Calculated properties

| Crystal | Symmetry | Theory | ΔEf [eV/atom] |
|---|---|---|---|
| TlAl2TeBr5 | P1 | HSEsol | -1.06 |
| Na5AuO3 | Cccm | r2SCAN | -1.24 |
| Lu2ZrO3F4 | Aem2 | r2SCAN | -4.11 |
| Sc3Pt3Al2Si | P-62m | r2SCAN | -1.05 |